Relaxed structures from a DFT study of (2,4-dimethylpentadienyl)(ethylcyclopentadienyl)ruthenium adsorbed on Si(100)-(2×1), with one OH and one H on each dimer, and every OH on the same side of the row

They can include metastable forms and reference structures, such as a clean host or a free molecule. Learned potentials proposed many of the starting structures, and made any amorphous part.

A slab (C14H44O4RuSi56), relaxed in r2SCAN+rVV10 with the first 32 atoms held:
119
Lattice="10.8715 0 0 0 10.8715 0 0 0 35" pbc="T T F"
H 0.806 0.806 5.006
H 6.239 0.804 5
H 1.912 1.912 5.006
H 7.35 1.914 5
H 3.524 3.524 5.006
H 8.957 3.522 5
H 4.63 4.63 5.006
H 10.068 4.632 5
H 0.804 6.239 5
H 6.242 6.242 5.006
H 7.348 7.348 5.006
H 1.914 7.35 5
H 3.522 8.957 5
H 8.959 8.959 5.006
H 4.632 10.068 5
H 10.066 10.066 5.006
Si 0 0 5.928
Si 5.436 0 5.928
Si 2.718 2.718 5.928
Si 8.154 2.718 5.928
Si 0 5.436 5.928
Si 5.436 5.436 5.928
Si 2.718 8.154 5.928
Si 8.154 8.154 5.928
Si 4.077 1.359 7.287
Si 9.513 1.359 7.287
Si 1.359 4.077 7.287
Si 6.795 4.077 7.287
Si 4.077 6.795 7.287
Si 9.513 6.795 7.287
Si 1.359 9.513 7.287
Si 6.795 9.513 7.287
Si 8.133 0.026 8.644
Si 5.462 2.707 8.644
Si 10.846 2.74 8.643
Si 8.165 5.41 8.645
Si 2.697 5.461 8.646
Si 0.032 8.137 8.642
Si 5.411 8.174 8.645
Si 2.734 10.839 8.641
Si 1.347 1.344 9.914
Si 4.088 4.092 9.928
Si 6.774 6.78 9.929
Si 9.528 9.524 9.917
Si 6.801 1.372 10.077
Si 9.504 4.074 10.078
Si 1.368 6.803 10.084
Si 4.066 9.5 10.082
Si 2.747 2.68 11.195
Si 8.19 8.119 11.195
Si 10.865 0.009 11.273
Si 5.414 5.451 11.301
Si 5.434 0.002 11.444
Si 8.154 2.722 11.498
Si 0.004 5.433 11.454
Si 2.725 8.143 11.514
Si 1.446 3.975 12.626
Si 6.882 9.423 12.614
Si 4.015 1.414 12.715
Si 9.452 6.851 12.721
Si 1.291 9.586 12.742
Si 9.576 1.306 12.785
Si 6.722 4.149 12.754
Si 4.123 6.726 12.844
Si 2.221 0.51 13.945
Si 0.536 2.253 13.949
Si 4.928 3.2 13.946
Si 5.983 7.708 13.943
Si 10.355 8.659 13.929
Si 8.611 10.332 13.91
Si 3.154 4.854 13.973
Si 7.656 5.951 13.951
H 2.603 0.152 15.346
H 5.292 2.782 15.334
H 10.68 8.312 15.345
O 2.402 4.998 15.443
H 8.04 5.604 15.354
O 7.947 10.582 15.431
O 0.178 2.798 15.476
O 5.69 8.334 15.462
H 3.037 7.915 15.739
H 6.267 9.084 15.667
H 0.77 3.511 15.761
H 8.479 0.207 16.061
H 2.877 5.367 16.225
H 5.396 5.867 16.333
C 2.751 7.986 16.779
H 0.884 6.766 16.879
H 4.701 4.368 17.078
C 4.946 5.413 17.215
C 1.619 7.373 17.384
H 6.714 7.382 17.565
H 4.376 9.252 17.615
C 3.469 8.694 17.783
H 3.262 3.766 18.057
Ru 3.424 6.524 18.305
C 5.485 5.877 18.453
H 7.602 6.158 18.467
C 6.694 6.769 18.467
C 2.813 4.489 18.725
C 1.642 7.706 18.775
H 1.757 4.303 18.905
C 2.783 8.533 19.029
H 6.722 7.42 19.342
H 0.907 7.409 19.51
C 4.831 5.588 19.689
C 3.528 5.022 19.841
H 5.033 10.036 19.807
C 3.095 9.204 20.33
H 2.578 10.172 20.344
H 5.256 6.053 20.575
H 5.108 8.473 20.619
C 4.579 9.426 20.589
H 1.788 5.249 21.075
H 2.656 8.617 21.142
C 2.867 5.14 21.188
H 4.734 9.938 21.54
H 3.042 4.231 21.774
H 3.246 5.989 21.76
